Calculated properties

Calculations on MnAlBO₄ (Pnma) with r²SCAN+U yield a density of 4.00 g/cm³ and an energy above competing phases of 0 meV/atom.
Calculations on MgSi₂O₅ (Ccc2) with r²SCAN yield a density of 2.31 g/cm³ and a cohesive energy of 6.16 eV/atom.